First-principles data

[r²SCAN on HSE06 geometries] monoclinic O₂Zr (P2₁/c), N replacing O adjacent to Al replacing Zr (N_O–Al_Zr), charge +1, spin 1/2, on the O site with 3 Zr at a mean 2.09 Å, about C1 symmetry, nucleus: Zr with 7 O at 2.01 to 2.37 Å, 2.97 Å from the atom with the most spin (remark: this charge is never the stable one): ⁹¹Zr nuclear quadrupole coupling constant (NQCC) = -38.3 MHz, local spin population from Voronoi analysis = 0.005 electrons
[HSE06] HfO₄Zr (Pc), O vacancy adjacent to Sc replacing Hf (V_O–Sc_Hf), polar orthorhombic phase, Hf and Zr in alternate (001) planes, charge +2, spin 1/2, on the O site with 2 Hf and 1 Zr at a mean 2.11 Å, about C1 symmetry, nucleus: Zr with 7 O at 2.09 to 2.22 Å, 2.17 Å from the atom with the most spin: ⁹¹Zr nuclear quadrupole coupling constant (NQCC) = 13.9 MHz, quadrupole asymmetry parameter = 0.45, local spin population from Voronoi analysis = -0.012 electrons, spin-up minus spin-down s occupation in the atom's PAW sphere = -0.003 electrons, p-orbital spin population in the atom's PAW sphere = -0.001 electrons, atomic d spin population ρd (PAW sphere) = -0.009 electrons